| Compound | Symmetry | Method | ε′(633 nm) | Imaginary part of the dielectric function at 633 nm |
|---|---|---|---|---|
| cubic Ti$_3$PdN | Pm$\bar{3}$m | DFT-r2SCAN | -1.0 | 20 |
| Ag4Zn4In | I4/mmm | DFT-r2SCAN | -20 | 13 |
| orthorhombic Y$_3$Ag | Pnma | DFT-r2SCAN | -3.4 | 20 |
| tetragonal TaV$_2$Al$_4$ | I4/mmm | DFT-r2SCAN | 11 | 22 |
| tetragonal Sc$_5$CoRu$_4$ | P4/mmm | DFT-r2SCAN | 3.8 | 9.2 |
| tetragonal SrAuZnGa$_2$ | I$\bar{4}$m2 | DFT-r2SCAN | -3.9 | 15 |
| BaCa4Pd5 | P4/mmm | DFT-r2SCAN | -10 | 10 |
| BaW4O12 | Im-3m | r2SCAN+U | 0.05 | 0.28 |
| tetragonal Rh$_2$CrSn | P4/mmm | DFT-r2SCAN | -2.3 | 21 |
| β-lead dioxide | P4$_2$/mnm | DFT-r2SCAN | 5.7 | 2.8 |
| Nb4GaAl | P4/mcc | DFT-r2SCAN | 1.8 | 25 |
| orthorhombic Cu$_6$InGe | Pmm2 | DFT-r2SCAN | -5.7 | 8.1 |
| trigonal La$_2$Rh$_3$PtIn$_2$ | P3m1 | DFT-r2SCAN | -0.89 | 19 |
| LiMgGa4 | P-6m2 | DFT-r2SCAN | 21 | 22 |
| CoPtS4 | P2/m | r2SCAN+rVV10 | 11 | 13 |
| Sc5AuAl4 | P4/mmm | DFT-r2SCAN | -2.5 | 24 |